First-principles data

We ran DFT-r2SCAN on ZrTaC2 (R-3m) and found that its volumetric mass density is 10.26 g/cm³, its E_hull (compound itself excluded from the hull) is -18 meV atom⁻¹, its cohesion energy is 8.12 eV per atom and its N(EF) is 0.27 per eV per atom.

When Ba3Fe10SnO20 (#12) is calculated with r2SCAN+U, the volumetric mass density is 4.86 g/cm³ and the E_hull (compound itself excluded from the hull) is 15 meV atom⁻¹.

We ran DFT-r2SCAN on BaHfN2 (#129) and found that its volumetric mass density is 7.97 g/cm³, its E_hull (compound itself excluded from the hull) is -115 meV atom⁻¹ and its cohesion energy is 6.07 eV per atom.

When Ca2NdNbO6 (#7) is calculated with DFT-r2SCAN, the volumetric mass density is 5.12 g/cm³ and the E_hull (compound itself excluded from the hull) is -4 meV atom⁻¹.

We ran DFT-r2SCAN on V4MoMn (P4/mmm) and found that its volumetric mass density is 7.32 g/cm³, its E_hull (compound itself excluded from the hull) is 28 meV atom⁻¹, its cohesion energy is 4.69 eV per atom and its N(EF) is 0.91 per eV per atom.

When Ag2TeS3 (#9) is calculated with r2SCAN+rVV10, the volumetric mass density is 5.39 g/cm³, the E_hull (compound itself excluded from the hull) is -5 meV atom⁻¹ and the cohesion energy is 3.10 eV per atom.

We ran r2SCAN+rVV10 on MgNbBr6 (#163) and found that its volumetric mass density is 4.24 g/cm³, its E_hull (compound itself excluded from the hull) is 36 meV atom⁻¹ and its cohesion energy is 3.45 eV per atom.

We ran DFT-r2SCAN on Sr2GaTaO6 (I4/m) and found that its volumetric mass density is 7.07 g/cm³, its E_hull (compound itself excluded from the hull) is -35 meV atom⁻¹ and its cohesion energy is 6.19 eV per atom.